Computed values

Compound & Space group & Case & Functional & Remark & Result \\
\hline
GaAl2BP4 & Pmm2 & at 3 GPa & HSE06 & - & calculated smallest valence-to-conduction band gap at the same k-point 1.605 eV \\
tetragonal PdWTiHf & P4mm, No. 99 & - & HSE06 & doubtful: it includes the strain energy of another functional's geometry & formation enthalpy -0.36 eV per atom \\